{"compound": "ordered Cd₀.₄Zn₀.₆S", "space_group": "R3m", "system": "-2% biaxial strain in the (11-20) plane", "method": "DFT-PBEsol", "mean electron effective mass [m_e]": 0.15}
{"compound": "MoW₂S₄Se₂", "space_group": "Cm", "method": "GFN1-xTB (tight binding)", "mean electron effective mass [m_e]": 0.95}
{"compound": "AsCl₃", "system": "sheet", "method": "GLLB-SC", "mean electron effective mass [m_e]": 0.77}
{"compound": "ordered Si₀.₂₅Ge₀.₇₅O₂", "space_group": "C2", "system": "+2% uniaxial strain along [010]", "method": "DFT-PBEsol", "mean electron effective mass [m_e]": 0.50}
{"compound": "MgZrO3", "space_group": "Cm", "system": "-1.2% biaxial strain in the (001) plane", "method": "DFT-r2SCAN", "remark": "doubtful", "mean electron effective mass [m_e]": 1.49}
{"compound": "ZnSnMg₂O₄", "space_group": "I4mm", "method": "AM05", "mean electron effective mass [m_e]": 0.31}
{"compound": "Sb₂SeTe₂", "system": "sheet, +1% uniaxial strain along a shortest lattice vector", "method": "DFT-PBE", "mean electron effective mass [m_e]": 0.10}
{"compound": "ordered AlAs₀.₇₅Sb₀.₂₅", "space_group": "R3m", "method": "DFT-PBEsol", "mean electron effective mass [m_e]": 0.32}
{"compound": "ordered Ge₁.₅Si₁.₅N₄", "space_group": "Imm2", "system": "+1.5% biaxial strain in the (001) plane", "method": "DFT (LDA)", "mean electron effective mass [m_e]": 0.37}
{"compound": "Nb₂CuNaO₆", "space_group": "R3", "method": "DFT (LDA)", "mean electron effective mass [m_e]": 0.99}
{"compound": "Li2CoRhO4", "space_group": "C2/m", "method": "SCAN", "mean electron effective mass [m_e]": 1.65}
{"compound": "CoK₂I₄", "space_group": "P2₁/m", "system": "+0.8% biaxial strain in the (001) plane", "method": "DFT-PBEsol", "remark": "doubtful", "mean electron effective mass [m_e]": 2.39}